Q: What does HSE06 give for MnN (I4/mmm) (+2% biaxial strain in the (100) plane)?
A: The magnetic moment per atom is 0.0 μB per atom.